Calculated properties

Q: What does r²SCAN+rVV10 give for the Au(001)/P4mm-PbZr0.5Ti0.5O3(001)/Au(001) junction in short circuit (17 cation planes thick, ending in (Zr,Ti)O2, ordered alloy, fcc Au strained to fit the film, abrupt single-domain model) (remark: not checked against measurements; sensitive to the k-mesh)?
A: The electric flux density at the center of the film is 73.6 μC/cm².